First-principles data

According to r2SCAN+rVV10, a freestanding (001)-oriented HfO2 thin film 6 cation layers thick, cut from the ferroelectric orthorhombic Pca2_1 phase (polar axis c, 1×2 cell, with 2 × (OH⁻ added on the positive face and H⁺ added on the negative face), doped with 1 Y for Hf and 1 interstitial H per 52 Å² cell, dopants in the outermost cation layer at the polarization's negative face) (remark: not checked against measurements; sensitive to the arrangement of H) has an E_vac offset change vs. undoped film (P+ face minus P− face) of 0.17 eV.

According to LDA on r2SCAN+rVV10 geometries, a free-standing (001) film of 6 cation layers cut from polar orthorhombic (Pca21) HfO2 (polar axis c, 1×2 cell, with 2 × (OH⁻ added on the positive face and H⁺ added on the negative face), doped with 1 Ba for Hf and 1 O vacancy per 52 Å² cell, dopants in the middle layers) (remark: not checked against measurements; the doped film is only metastable; includes a lasting rearrangement of the host; sensitive to the arrangement of H; its sign can depend on which middle layer the dopants took) has an E_vac offset change vs. undoped film (P+ face minus P− face) of -0.40 eV.

At the r2SCAN+rVV10 level, a freestanding (001)-oriented HfO2 thin film 6 cation layers thick, cut from the ferroelectric orthorhombic Pca2_1 phase (polar axis c, 1×2 cell, with 2 × (OH⁻ added on the positive face and H⁺ added on the negative face), doped with 1 Nb for Hf and 1 N for O per 52 Å² cell, dopants in the middle layers) (remark: not checked against measurements; sensitive to the arrangement of H; its sign can depend on which middle layer the dopants took) shows an E_vac offset change vs. undoped film (P+ face minus P− face) of 0.14 eV.

According to r2SCAN+rVV10, a freestanding (001)-oriented HfO2 thin film 6 cation layers thick, cut from the ferroelectric orthorhombic Pca2_1 phase (polar axis ∥ c, 1×2 cell (52 Å²), per cell: 2 OH⁻ added on the (+) face, as many H⁺ on the (−) face, 2 mid-film Hf replaced by Sm, 1 O vacancy) (remark: not checked against measurements; the doped film is only metastable; sensitive to the arrangement of H; its sign can depend on which middle layer the dopants took) has an E_vac offset change vs. undoped film (P+ face minus P− face) of -1.46 eV.

At the LDA on r2SCAN+rVV10 geometries level, a freestanding (001)-oriented HfO2 thin film 6 cation layers thick, cut from the ferroelectric orthorhombic Pca2_1 phase (polar axis c, 1×2 cell, with 2 × (OH⁻ added on the positive face and H⁺ added on the negative face), doped with 1 Al for Hf and 1 F for O per 52 Å² cell, dopants in the outermost cation layer at the polarization's negative face) (remark: not checked against measurements; sensitive to the arrangement of H) shows an E_vac offset change vs. undoped film (P+ face minus P− face) of -1.02 eV.

At the PBEsol on r2SCAN+rVV10 geometries level, a freestanding (001)-oriented ZrO2 thin film 6 cation layers thick, cut from the ferroelectric orthorhombic Pca2_1 phase (polar axis ∥ c, 1×2 cell (53 Å²), per cell: 2 OH⁻ added on the (+) face, as many H⁺ on the (−) face, 2 mid-film Zr replaced by Al, 1 O vacancy) (remark: not checked against measurements; the doped film is only metastable; sensitive to the arrangement of H; its sign can depend on which middle layer the dopants took) shows an E_vac offset change vs. undoped film (P+ face minus P− face) of 0.25 eV.

At the r2SCAN+rVV10 level, a freestanding (001)-oriented ZrO2 thin film 6 cation layers thick, cut from the ferroelectric orthorhombic Pca2_1 phase (polar axis ∥ c, 1×2 cell (53 Å²), per cell: 2 OH⁻ added on the (+) face, as many H⁺ on the (−) face, 1 mid-film Zr replaced by Sr, 1 O vacancy) (remark: not checked against measurements; sensitive to the arrangement of H; its sign can depend on which middle layer the dopants took) shows an E_vac offset change vs. undoped film (P+ face minus P− face) of -1.40 eV.

At the PBEsol on r2SCAN+rVV10 geometries level, a freestanding (001)-oriented HfO2 thin film 6 cation layers thick, cut from the ferroelectric orthorhombic Pca2_1 phase (polar axis c, 1×2 cell, with 2 × (OH⁻ added on the positive face and H⁺ added on the negative face), doped with 1 Ta for Hf and 1 N for O per 52 Å² cell, dopants in the outermost cation layer at the polarization's positive face) (remark: not checked against measurements; includes a lasting rearrangement of the host; sensitive to the arrangement of H) shows an E_vac offset change vs. undoped film (P+ face minus P− face) of -0.54 eV.

At the r2SCAN on r2SCAN+rVV10 geometries level, a freestanding (001)-oriented HfO2 thin film 6 cation layers thick, cut from the ferroelectric orthorhombic Pca2_1 phase (P ∥ c, 1×2 supercell of area 52 Å², 2 OH⁻/H⁺ adsorbate pairs on the +/− polar faces, 2 In on Hf sites plus 1 V_O, dopants in the first cation layer at the − face) (remark: not checked against measurements; sensitive to the arrangement of H) shows an E_vac offset change vs. undoped film (P+ face minus P− face) of -0.07 eV.

At the LDA on r2SCAN+rVV10 geometries level, a freestanding (001)-oriented Hf0.5Zr0.5O2 thin film 6 cation layers thick, cut from the ferroelectric orthorhombic Pca2_1 phase (polar axis c, Hf and Zr in alternate planes, 1×2 cell, with 2 × (OH⁻ added on the positive face and H⁺ added on the negative face), doped with 1 Sr for Hf and 1 O vacancy per 53 Å² cell, dopants in the middle layers) (remark: not checked against measurements; the doped film is only metastable; sensitive to the arrangement of H; its sign can depend on which middle layer the dopants took) shows an E_vac offset change vs. undoped film (P+ face minus P− face) of -0.42 eV.

According to PBEsol on r2SCAN+rVV10 geometries, a freestanding (001)-oriented HfO2 thin film 6 cation layers thick, cut from the ferroelectric orthorhombic Pca2_1 phase (polar axis [001], 1×2 slab with 2 OH⁻ added to the positively poled face and 2 H⁺ to the negatively poled face, 2 Hf replaced by La and 1 O removed per 52 Å² cell, La in the outermost cation layer of the positively poled face) (remark: not checked against measurements; sensitive to the arrangement of H) has an E_vac offset change vs. undoped film (P+ face minus P− face) of -0.33 eV.

According to r2SCAN+rVV10, a freestanding (001)-oriented Hf0.5Zr0.5O2 thin film 6 cation layers thick, cut from the ferroelectric orthorhombic Pca2_1 phase (polar axis c, Hf and Zr in alternate planes, 1×2 cell, with 2 × (OH⁻ added on the positive face and H⁺ added on the negative face), doped with 1 La for Hf and 1 interstitial H per 53 Å² cell, dopants in the outermost cation layer at the polarization's negative face) (remark: not checked against measurements; sensitive to the arrangement of H) has an E_vac offset change vs. undoped film (P+ face minus P− face) of 0.49 eV.